Task: estimate the r²SCAN result for Nb3As2Te (P-6m2).
Answer: atomic volume 18.9 A^3/atom